Computed values

A nanosheet of ScAsSe₂Te (at the lattice parameters of ScSbSe₂Te) was studied in PW91 (remark: doubtful), where its VBM depth below vacuum equals 5.06 eV.